Compound & Symmetry & Functional & Mixing enthalpy with respect to C2 ScInGe2O7 and C2 ScInSi2O7 [meV atom⁻¹] \\
\hline
InScSiGeO7 & P1, #1 & WC & 6.469 \\